DFT results

isolated slab with 6 metal-atom layers built from bulk P21/c Hf0.5Zr0.5O2 in the (-111) orientation, Hf and Zr in alternate planes, bare, doped with 2 Nd for Hf and 1 O vacancy per 44 Å² cell, dopants in the outermost cation layer by PBEsol on r²SCAN+rVV10 geometries (remark: the same calculation in r2SCAN+rVV10 missed its lab check) -> segregation energy from the film's middle (negative if favorable) -1.257 eV per Nd
a-InGaZnO (In:Ga:Zn = 1:4:1), O atom (bonded to 1 In, 1 Ga and 1 Zn; 3.41 Å from the defect) at an O vacancy (charge 0; the missing O was bonded to 2 Ga and 1 Zn; nearest metals Ga at 1.6 Å, Zn at 1.7 Å, Ga at 2.2 Å, Ga at 2.6 Å and In at 3.3 Å) by r²SCAN (remark: not checked against measurements; a learned potential made the glass; with the core hole its sign may differ) -> initial-state O 1s binding-energy shift (relative to its element's mean in the defect-free film) -0.47 eV, initial-state O 1s binding-energy shift (relative to the same atom without the defect) -0.06 eV